Computed values

## CaNiGa2 (Cmcm)
DFT (r2SCAN) results
density: 5.50 g/cm³
energy above competing phases: 5 meV/atom
cohesive energy: 3.63 eV/atom
states at Fermi level: 0.45 per eV per atom

## CuNiVO4 (Cmcm)
r2SCAN+U results
density: 5.24 g/cm³
energy above competing phases: 23 meV/atom

## Cs4Na3CaSbTe3 (P4/nmm)
r2SCAN+rVV10 results
density: 3.92 g/cm³
energy above competing phases: 2 meV/atom
cohesive energy: 2.77 eV/atom

## Mg2Sn7Te10 (P4/mmm)
r2SCAN+rVV10 results
density: 6.06 g/cm³
cohesive energy: 3.14 eV/atom
states at Fermi level: 0.372 per eV per atom

## CsInSe2 (C2/c)
r2SCAN+rVV10 results
density: 4.63 g/cm³
energy above competing phases: 53 meV/atom
cohesive energy: 3.31 eV/atom

## LaNiGa3 (I4mm)
DFT (r2SCAN) results
density: 7.21 g/cm³
energy above competing phases: -7 meV/atom
cohesive energy: 4.08 eV/atom
states at Fermi level: 0.46 per eV per atom

## Ni3In2Si3O12 (Pnma)
DFT (r2SCAN) results
density: 4.99 g/cm³
energy above competing phases: 31 meV/atom
cohesive energy: 5.50 eV/atom

## In2Hf4N3 (R-3m)
DFT (r2SCAN) results
density: 11.77 g/cm³
cohesive energy: 6.07 eV/atom
states at Fermi level: 0.511 per eV per atom

## Ni2CuSb2 (P-6m2)
DFT (r2SCAN) results
density: 8.62 g/cm³
energy above competing phases: 299 meV/atom
cohesive energy: 3.56 eV/atom
states at Fermi level: 0.57 per eV per atom

## MgZr4Al3C5Bi2 (P-6m2)
DFT (r2SCAN) results
density: 6.40 g/cm³
cohesive energy: 5.75 eV/atom
states at Fermi level: 0.218 per eV per atom

## Ni4Sn3Sb (Pmm2)
r2SCAN+rVV10 results
density: 8.81 g/cm³
energy above competing phases: 0 meV/atom
cohesive energy: 4.37 eV/atom
states at Fermi level: 0.45 per eV per atom

## PbHg6Al8Te20 (C2)
r2SCAN+rVV10 results
density: 5.91 g/cm³
energy above competing phases: 94 meV/atom
cohesive energy: 2.82 eV/atom

## BaLa4Dy4Ru6 (P4/mmm)
DFT (r2SCAN) results
density: 7.80 g/cm³
energy above competing phases: 91 meV/atom
states at Fermi level: 0.74 per eV per atom

## ScMoB4 (Pbam)
r2SCAN+rVV10 results
density: 5.19 g/cm³
energy above competing phases: 126 meV/atom
cohesive energy: 6.55 eV/atom

## TaW8Sb15O48 (P1)
r2SCANh results
density: 6.96 g/cm³

## Ba2SiS4 (Pnma)
DFT (r2SCAN) results
density: 3.85 g/cm³
energy above competing phases: 8 meV/atom
cohesive energy: 4.83 eV/atom
lab value: density = 3.93 g/cm³ (orthorhombic, X-ray density)